First-principles data

| Compound | Space group | Case | Theory | Remark | net magnetic moment μ [μB per atom] |
|---|---|---|---|---|---|
| PtNi2Fe3 | P3m1 | at the lattice parameters of CoNi2Fe3 | GGA-PBEsol | doubtful: the cells may differ in a second way, such as a distortion that only some of them made, so their differences needn't come from the stated change | 1.43 |